Calculated properties

We ran GGA-PBEsol on In-site Ga in orthorhombic Zr3InC (No. 63) (1 in 6) and found that its N(E) within ~0.4 eV of E_F is 0.680 states/eV per atom.
When orthorhombic In4GaAlSb6 (No. 25) is calculated with HISS (remark: doubtful), the N(E) within ~0.4 eV of E_F is 0.398 states/eV per atom.